Simulation summary

| Crystal | Space group | Case | Method | Result |
|---|---|---|---|---|
| ordered Ge0.625Si0.375 | Cm, no. 8 | -1% (010) biaxial strain | DFT-HSE06 | longest distance from Si to its first shell of neighbours 2.407 Å; strain normal to the (010) plane 0.455 % |
| GeSi7 | Pmm2 | - | DFT-r2SCAN | longest distance from Si to its first shell of neighbours 2.398 Å |
| CGeSi2 | Fmm2, no. 42 | - | DFT-r2SCAN | longest distance from Si to its first shell of neighbours 1.925 Å |
| CSi3 | C2/m, no. 12 | +0.75% (001) biaxial strain | DFT-PBEsol | longest distance from Si to its first shell of neighbours 2.530 Å |
| ordered Sn0.375Si0.125Ge0.5 | Amm2, no. 38 | +0.5% (100) biaxial strain | DFT-r2SCAN | longest distance from Si to its first shell of neighbours 2.611 Å; strain normal to the (100) plane -0.270 % |
| Mo2Si4TaTi | Pmm2, no. 25 | - | DFT-r2SCAN | longest distance from Si to its first shell of neighbours 3.115 Å |
| ordered TiRh2Si0.5Ge0.5 | Cmmm, no. 65 | +1.5% (001) biaxial strain | DFT-PBEsol | longest distance from Si to its first shell of neighbours 2.814 Å; strain normal to the (001) plane -0.822 % |
| Si | C2/m | +4.5% biaxial strain in the (001) plane | DFT-r2SCAN | longest distance from Si to its first shell of neighbours 2.470 Å; strain normal to the (001) plane -2.558 % |
| C3GeSi2 | Cm, no. 8 | +2% (001) biaxial strain | DFT-PBEsol | longest distance from Si to its first shell of neighbours 1.959 Å; strain normal to the (001) plane -0.896 % |
| Cu2ZnSiS4 | Pc | -1.5% biaxial strain in the (001) plane | DFT-r2SCAN | longest distance from Si to its first shell of neighbours 2.146 Å; strain normal to the (001) plane 1.347 % |
| AlSi2Y2 | Immm, no. 71 | +0.5% (001) biaxial strain | DFT-r2SCAN | longest distance from Si to its first shell of neighbours 2.639 Å; strain normal to the (001) plane -0.280 % |
| ordered Sn0.25Si0.75 | Imm2, no. 44 | - | DFT-HSE06 | longest distance from Si to its first shell of neighbours 2.560 Å |
| O2Si | Ibam, no. 72 | -1.2% (010) biaxial strain | DFT-r2SCAN | longest distance from Si to its first shell of neighbours 1.623 Å; strain normal to the (010) plane 0.494 % |
| La2MnCoSi6 | Amm2 | -2.25% biaxial strain in the (001) plane | DFT-r2SCAN | longest distance from Si to its first shell of neighbours 2.298 Å; strain normal to the (001) plane 1.577 % |
| SiTe | Cmc21, no. 36 | -2% (010) biaxial strain | r2SCAN+D3(BJ) | longest distance from Si to its first shell of neighbours 2.518 Å; strain normal to the (010) plane 1.789 % |
| ordered Ba0.5Sr2.5SiO5 | Fmm2, no. 42 | -2.4% (001) biaxial strain | DFT-r2SCAN | longest distance from Si to its first shell of neighbours 1.635 Å; strain normal to the (001) plane 2.304 % |
| CrB-type SiZr | - | +3% (010) biaxial strain | DFT-r2SCAN | longest distance from Si to its first shell of neighbours 2.915 Å; strain normal to the (010) plane -1.210 % |
| CaLaNi2Si4 | Amm2, no. 38 | 4 GPa | DFT-r2SCAN | longest distance from Si to its first shell of neighbours 2.396 Å; change in volume -3.442 % |
| C54-Si2Ti | - | -2.4% axial strain in the [100] direction | DFT-r2SCAN | longest distance from Si to its first shell of neighbours 2.785 Å; mean transverse strain 0.318 % |
| FeB-type SiTi | Pnma, no. 62 | +0.5% (001) biaxial strain | DFT-r2SCAN | longest distance from Si to its first shell of neighbours 2.757 Å; strain normal to the (001) plane -0.244 % |
| dehydroxylated pyrophyllite (Al2O11Si4) | - | +0.75% axial strain in the [010] direction | r2SCAN+D3(BJ) | longest distance from Si to its first shell of neighbours 1.635 Å; mean transverse strain -0.196 % |
| ordered Ge0.25Si0.75 | Cc, no. 9 | -1.5% axial strain in the [100] direction | DFT-r2SCAN | longest distance from Si to its first shell of neighbours 2.444 Å; mean transverse strain 0.277 % |
| ordered Sn0.25Si0.25Ge0.5 | Pmm2, no. 25 | 3 GPa | DFT-r2SCAN | longest distance from Si to its first shell of neighbours 2.544 Å; change in volume -3.980 % |
| SnSiO4 | Cmmm | +1% biaxial strain in the (010) plane | DFT-r2SCAN | longest distance from Si to its first shell of neighbours 1.874 Å; strain normal to the (010) plane -0.219 % |